First-principles data

PET-MAD-S 1.6 (machine-learned potential) gives Sc3Ru2Cu in P4/mmm, tetragonal (remark: without LO-TO splitting) a top zone-centre optical mode of 317 cm-1.

HSE06+D3(BJ) gives Zr3Se4Te2 in P-3m1, trigonal a theoretical energy gap of 0.00 eV.